Calculated properties

Calculations on AuTaBr6 in R-3 (at 8 GPa) with mTASK (remark: doubtful) yield a hole effective mass (harmonic mean over directions) of 0.537 m_0.
Calculations on ScYO4 in Cm ((001) biaxial strain, ε = -1%) with DFT-PBEsol (remark: doubtful) yield a hole effective mass (harmonic mean over directions) of 1.931 m_0.
Calculations on BAl2P2As in P3m1 with WC yield a hole effective mass (harmonic mean over directions) of 0.316 m_0.
Calculations on Cd2Zn4S2TeSe3 in Cm (-2% uniaxial strain along [001]) with DFT (r2SCAN) yield a hole effective mass (harmonic mean over directions) of 0.342 m_0, an elastic strain energy of 2.053 meV/atom and a uniaxial stress (+ tensile, − compressive) of -1.313 GPa.
Calculations on NbCsS3 in Amm2 with TASK yield a hole effective mass (harmonic mean over directions) of 0.852 m_0.
Calculations on Sn2PbSrO6 in P4_2/mcm with DFT-PBEsol yield a hole effective mass (harmonic mean over directions) of 1.036 m_0 and a relative energy E_rel (reference: I-42m ordering) of 1.771 meV/atom.
With DFT (r2SCAN), we obtain for Cd5SeTe4 in I-4 (sheared by +2.25% between the [110] and [001] axes) a hole effective mass (harmonic mean over directions) of 0.230 m_0, an elastic strain energy of 1.114 meV/atom and a shear stress τ of 0.458 GPa.
Calculations on ZnCd2MgS4 in P-42m with DFT (r2SCAN) yield a hole effective mass (harmonic mean over directions) of 0.469 m_0, a Voigt–Reuss–Hill shear modulus of 21.54 GPa, a VRH Young's modulus of 58.17 GPa, a c11 of 81.66 GPa and a c12 of 56.28 GPa.
Calculations on ReRb2CsO4 in I-4 with DFT-PBEsol yield a hole effective mass (harmonic mean over directions) of 3.353 m_0.
With rev-vdW-DF2, we obtain for Mg3Sn2ZnO6 in P4mm (at 4.5 GPa) a hole effective mass (harmonic mean over directions) of 1.528 m_0.
Calculations on SbGaO3 in Pm-3m with mBEEF (remark: doubtful) yield a hole effective mass (harmonic mean over directions) of 1.523 m_0.
Calculations on GaAsO3 in R3m with mTASK (remark: doubtful) yield a hole effective mass (harmonic mean over directions) of 1.639 m_0.
Calculations on AuInS2 in P42/m with MGGAC (remark: doubtful) yield a hole effective mass (harmonic mean over directions) of 1.592 m_0.
With r2SCAN+rVV10, we obtain for CBr3F3Ge in C2/m (at 1 GPa) a hole effective mass (harmonic mean over directions) of 1.679 m_0.
With rev-vdW-DF2, we obtain for ZrS2I2 in P-1 a hole effective mass (harmonic mean over directions) of 1.328 m_0.
Calculations on OCl2 in I4_1/amd with GLLB-SC (remark: doubtful) yield a hole effective mass (harmonic mean over directions) of 5.291 m_0.
Calculations on LiKRbP in P6_3mc with DFT (LDA) (remark: doubtful: it relaxed to a cell whose proportions differ from the given one's by over 8%) yield a hole effective mass (harmonic mean over directions) of 1.035 m_0.
Calculations on C4H8N3O4As in P1 with DFT (LDA) (remark: doubtful) yield a hole effective mass (harmonic mean over directions) of 4.914 m_0.
With WC, we obtain for B2PAs in R3m ((10-10)-plane biaxial strain: +2.4%, cell clamped out of plane) a hole effective mass (harmonic mean over directions) of 0.260 m_0.
Calculations on C4Cl3CoO4Ge in R3 (at 1 GPa) with rev-vdW-DF2 (remark: doubtful) yield a hole effective mass (harmonic mean over directions) of 6.853 m_0.
Calculations on WO3 in P-421m (-0.8% uniaxial strain along [001]) with LAK (remark: doubtful) yield a hole effective mass (harmonic mean over directions) of 1.684 m_0.
With DFT (r2SCAN), we obtain for HgAg2SiSSe3 in Cm a hole effective mass (harmonic mean over directions) of 0.783 m_0 and a median of the optical transition energies of 4.389 eV.
Calculations on α-Mg2C3 (at 3 GPa) with hybrid DFT (HSE06) (remark: doubtful) yield a hole effective mass (harmonic mean over directions) of 1.167 m_0.
Calculations on TlIn2RbSe4 in P-6m2 with WC yield a hole effective mass (harmonic mean over directions) of 0.720 m_0.
Calculations on GaBr2I in C2/m (at 4 GPa) with HLE16 (remark: doubtful) yield a hole effective mass (harmonic mean over directions) of 3.045 m_0.
Calculations on CClSb in I4mm (at 1.5 GPa) with rVV10 yield a hole effective mass (harmonic mean over directions) of 0.827 m_0, a c11 of 13.85 GPa, a c12 of 18.91 GPa, a c13 of 6.14 GPa and a c33 of 50.31 GPa.
With DFT (r2SCAN), we obtain for Al3Ga2As5 in Cm a hole effective mass (harmonic mean over directions) of 0.212 m_0.
Calculations on C10H6O6 in C2/c (at 6 GPa) with r2SCAN+D3(BJ) (remark: doubtful) yield a hole effective mass (harmonic mean over directions) of 1.433 m_0.
Calculations on CdLi2SiTe4 in I-42m with hybrid DFT (HSE06) (remark: doubtful) yield a hole effective mass (harmonic mean over directions) of 0.436 m_0.
Calculations on GaCaAsO in P6_3mc with SCAN+rVV10 yield a hole effective mass (harmonic mean over directions) of 0.215 m_0.
With DFT-PBEsol, we obtain for Pb7Se3Te4 in R-3m (ε_[0001] = +0.8%, uniaxial) a hole effective mass (harmonic mean over directions) of 0.105 m_0, an elastic strain energy of 0.257 meV/atom and a uniaxial stress (+ tensile, − compressive) of 0.344 GPa.
With DFT-PBEsol, we obtain for MnBa2B2O6 in R-3m (remark: not the ground state; doubtful) a hole effective mass (harmonic mean over directions) of 2.226 m_0.